First-principles data

r²SCAN+rVV10 gives an adsorbed Mn monomer on Cu(111) stretched biaxially by 1.5% (remark: this method missed its lab check on metal adatoms) an atomic adsorption energy with respect to the isolated atom (negative means binding) of -2.741 eV.